{"compound": "a free-standing (100) film of 6 cation layers cut from polar orthorhombic (Pca21) ZrO2", "system": "polar axis c, 1×2 cell, bare, doped with 2 Nd for Zr and 1 O vacancy per 51 Å² cell, dopants in the outermost cation layer", "method": "r2SCAN on r2SCAN+rVV10 geometries", "remark": "the same calculation in r2SCAN+rVV10 missed its lab check; the doped film is only metastable; the doped film is only metastable with the dopants in the middle", "Nd segregation energy relative to the central layer of the film, negative for favorable segregation [eV per Nd]": -0.819}